{"compound": "B-for-Si substitution at the (103)[010] symmetric tilt grain boundary in MoSi2 with the C11b structure", "system": "Γ = 1/0.99 atoms/nm²", "method": "PBEsol", "remark": "not checked against measurements", "segregation energy from a substitutional site in bulk MoSi2 (negative if bound) (most stable site) [eV]": -0.38}
{"compound": "Mo substituting for Si at the metastable form of the coincidence interface of tetragonal MoSi2(110) with O-terminated α-quartz SiO2(0001)", "system": "one antisite atom per 1.59 nm², matched at 9:7 surface cells, rotated by 19°, SiO2 strained by 4.4% and 4%", "method": "PBEsol", "remark": "not checked against measurements; an idealized interface, with no sites tried inside the SiO2; the partner has distorted; the clean interface may be only metastable", "segregation energy from a substitutional site in bulk MoSi2 (negative if bound) (most stable site) [eV]": -3.12}
{"compound": "As substituting for Si at the coincidence interface of tetragonal MoSi2(110) with Si-terminated 3C-SiC(111)", "system": "1 solute per 0.71 nm², 4:9 surface unit cell match, twist angle 0.1°, SiC strain -2% and -2.3%", "method": "PBEsol", "remark": "not checked against measurements; an idealized interface, with no sites tried inside the SiC", "segregation energy from a substitutional site in bulk MoSi2 (negative if bound) (most stable site) [eV]": -0.74}
{"compound": "Mo replacing Si at the coincidence heterointerface of the tetragonal polymorph of MoSi2, (110) face, and the N-terminated (111) face of TiN", "system": "substituting for Si 0.2 Å from the interface plane, towards the TiN, one antisite atom per 0.71 nm², matched at 4:9 surface cells, rotated by 0.1°, TiN strained by 0.9% and 0.6%", "method": "r2SCAN", "remark": "not checked against measurements; an idealized interface, with no sites tried inside the TiN; the antisite atom relaxes over 1 Å off that site", "segregation energy from a substitutional site in bulk MoSi2 (negative if bound) [eV]": -3.19}
{"compound": "Mo substituting for Si at the coincidence interface of tetragonal MoSi2(110) with β-Si3N4(0001)", "system": "Γ = 1/0.53 nm⁻² (antisite atoms), 3:1 surface-cell registry, azimuthal rotation 29.9°, Si3N4 strained 3.1% and 2.8%", "method": "RPBE", "remark": "not checked against measurements; an idealized interface, with no sites tried inside the Si3N4", "segregation energy from a substitutional site in bulk MoSi2 (negative if bound) (most stable site) [eV]": -3.41}
{"compound": "S substituting for Si at the coincidence interface of tetragonal MoSi2(110) with Ru(0001)", "system": "solute coverage 1 atom per 1.24 nm², 7:19 coincidence cell, 4.2° rotation, Ru strained 1.6% and 1.3%", "method": "PBEsol", "remark": "not checked against measurements; an idealized interface, with no sites tried inside the Ru", "segregation energy from a substitutional site in bulk MoSi2 (negative if bound) (most stable site) [eV]": -1.20}
{"compound": "Cl on the Si site at the coincidence interface between tetragonal MoSi2(110) and Ta-terminated TaN(0001) in the WC structure", "system": "solute at an Si site, 0.2 Å from the interface plane, 0.71 nm² of interface per solute atom, matching 4:9 surface unit cells, rotated 0.1°, TaN at 2.8% and 2.5% strain", "method": "r2SCAN", "remark": "not checked against measurements; an idealized interface, with no sites tried inside the TaN", "segregation energy from a substitutional site in bulk MoSi2 (negative if bound) [eV]": -1.44}
{"compound": "Mo substituting for Si at the coincidence interface of tetragonal MoSi2(110) with bcc Ta(110)", "system": "1 antisite/1.06 nm², supercell matching 3:7 surface cells, rotation θ = 24.7°, ε(Ta) = 1.4%, -3.1%", "method": "RPBE", "remark": "not checked against measurements; an idealized interface, with no sites tried inside the Ta", "segregation energy from a substitutional site in bulk MoSi2 (negative if bound) (most stable site) [eV]": -1.97}